At the G0W0@ωB97X-D3(BJ)//ωB97X-D3(BJ) level, gaseous SeCl(NEtMe) (name: chloro(ethylmethylamido)selenium) shows a binding energy of the occupied level numbered 13 from the HOMO, degenerate sets counted once of 16.5 eV and a binding energy of the occupied level numbered 14 from the HOMO, degenerate sets counted once of 19.1 eV. According to G0W0@ωB97X-D3(BJ)//ωB97X-D3(BJ), gaseous OsF3 (name: osmium trifluoride) (remark: not checked against measurements) has a binding energy of the occupied level numbered 13 from the HOMO, degenerate sets counted once of 17.3 eV, a binding energy of the occupied level numbered 14 from the HOMO, degenerate sets counted once of 17.9 eV, a binding energy of the occupied level numbered 15 from the HOMO, degenerate sets counted once of 18.5 eV, a binding energy of the occupied level numbered 16 from the HOMO, degenerate sets counted once of 36.8 eV and a binding energy of the occupied level numbered 17 from the HOMO, degenerate sets counted once of 37.5 eV. At the G0W0@ωB97X-D3(BJ)//ωB97X-D3(BJ) level, gaseous GeMe2I (name: iododimethylgermanium) (remark: not checked against measurements) shows a binding energy of the occupied level numbered 13 from the HOMO, degenerate sets counted once of 20.8 eV, a binding energy of the occupied level numbered 14 from the HOMO, degenerate sets counted once of 22.5 eV and a binding energy of the occupied level numbered 15 from the HOMO, degenerate sets counted once of 23.1 eV. At the G0W0@ωB97X-D3(BJ)//ωB97X-D3(BJ) level, gaseous Nb(O)H(OiPr)2 (name: hydridodiisopropoxooxoniobium) (remark: not checked against measurements) shows a binding energy of the occupied level numbered 13 from the HOMO, degenerate sets counted once of 15.1 eV, a binding energy of the occupied level numbered 14 from the HOMO, degenerate sets counted once of 15.8 eV, a binding energy of the occupied level numbered 15 from the HOMO, degenerate sets counted once of 16.6 eV, a binding energy of the occupied level numbered 16 from the HOMO, degenerate sets counted once of 19.6 eV, a binding energy of the occupied level numbered 17 from the HOMO, degenerate sets counted once of 19.7 eV and a binding energy of the occupied level numbered 18 from the HOMO, degenerate sets counted once of 22.8 eV.